First-principles data

crystal & system & method & remark & ΔE_mix vs. isostructural 2D GeSb2Se2Te2 and 2D SnSb2Se2Te2 [meV atom⁻¹] \\
\hline
SnGe2Sb6Se6Te6 & atomically thin sheet & PBE & doubtful: the cell and its end members may not have kept one structure & -1.597 \\